First-principles data

## Al2Se3 (I41md), Zn substituting for Al, 1 in 16
HSE06 results
remark: doubtful: it includes the strain energy of another functional's geometry
substitution energy: 2.10 eV